| compound | space group | system | method | remark | isotropic HFCC of ⁸⁹Y [MHz] | ⁸⁹Y dipolar hyperfine coupling constant T (A∥ = A_iso + 2T) [MHz] |
|---|---|---|---|---|---|---|
| alpha-quartz germanium dioxide | P3₁21, trigonal | germanium-site yttrium (YGe), charge 0, spin 1/2, about C1 symmetry, nucleus: Y with 6 O at 2.04 to 3.05 Å, part of the defect, 2.48 Å from the atom with the most spin | r2SCAN on HSE06 geometries | a lower, rearranged state exists; the isotropic part lacks core polarization | 5.38 | 0.12 |
| cubic yttrium oxide | - | hydrogen–germanium complex (Hᵢ–Ge_Y), charge -1, spin 1/2, on the Y site with 6 O at a mean 2.28 Å, about C1 symmetry, nucleus: Y with 6 O at 2.13 to 2.37 Å, 3.42 Å from the atom with the most spin | DD-PBE0 on HSE06 geometries | this charge is never the stable one; the isotropic part lacks core polarization | -4.08 | -1.12 |
| monoclinic HfO2 | P21/c | Mg on Hf's site next to Y on Hf's site, charge 0, spin 1/2, about C1 symmetry, nucleus: Y with 7 O at 2.16 to 2.39 Å, part of the defect, 3.23 Å from the atom with the most spin | r2SCAN on HSE06 geometries | the isotropic part lacks core polarization | -0.23 | -0.75 |
| HfZrO₄ (HZO) | Pc, monoclinic | yttrium–nitrogen complex (YZr–NO), polar orthorhombic phase, Hf and Zr in alternate (001) planes, charge +1, spin 1/2, on the O site with 2 Hf and 1 Zr at a mean 2.11 Å, about C1 symmetry, nucleus: Y with 7 O at 2.15 to 3.02 Å and 1 N at 2.62 Å, part of the defect, 2.62 Å from the atom with the most spin | r2SCAN on HSE06 geometries | the isotropic part lacks core polarization | -16.2 | -3.15 |
| alpha-alumina | - | zirconium–yttrium complex (ZrAl–YAl), charge 0, spin 1/2, about C3 symmetry, nucleus: Y with 6 O at 2.08 to 2.28 Å, part of the defect, 2.86 Å from the atom with the most spin | DD-PBE0 on HSE06 geometries | hardly checked against measurements for such a metal; the isotropic part lacks core polarization | -5.30 | -0.85 |
| wurtzite aluminum nitride | P6₃mc, hexagonal | hydrogen–yttrium complex (Hᵢ–Y_Al), charge 0, spin 1/2, about Cs symmetry, nucleus: Y with 1 H at 2.15 Å and 5 N at 2.16 to 2.90 Å, part of the defect, 2.15 Å from the atom with the most spin | DD-PBE0 on HSE06 geometries | this charge is never the stable one; the isotropic part lacks core polarization | 5.40 | -6.31 |
| HfSiO₄ (hafnium silicate) | I4₁/amd, tetragonal | yttrium–titanium complex (YHf–TiHf), charge 0, spin 1/2, about C1 symmetry, nucleus: Y with 8 O at 2.20 to 2.43 Å, part of the defect, 2.33 Å from the atom with the most spin | r2SCAN on HSE06 geometries | the isotropic part lacks core polarization | 1.65 | -0.54 |
| ZrSiO4 | I41/amd | Y on Zr's site, charge +1, spin 1, about C1 symmetry, nucleus: Y with 8 O at 2.20 to 2.61 Å, part of the defect, 2.61 Å from the atom with the most spin | PBEsol on HSE06 geometries | the isotropic part lacks core polarization | 0.46 | 0.48 |
| C | Fd-3m | Y on C's site, charge 0, spin 1/2, about Cs symmetry, nucleus: Y with 12 C at 1.94 to 2.65 Å, part of the defect, 1.94 Å from the atom with the most spin | PBEsol on HSE06 geometries | hardly checked against measurements for such a metal; the orbital term is left out, and may be large; the isotropic part lacks core polarization | 6.08 | -18.7 |
| baddeleyite (zirconia) | - | yttrium–nitrogen complex (YZr–NO), charge -1, spin 1/2, on the O site with 4 Zr at a mean 2.21 Å, about C1 symmetry, nucleus: Y with 6 O at 2.15 to 2.34 Å and 1 N at 2.46 Å, part of the defect, 2.46 Å from the atom with the most spin | DFT-HSE06 | this charge is never the stable one; the isotropic part lacks core polarization | -15.6 | -5.56 |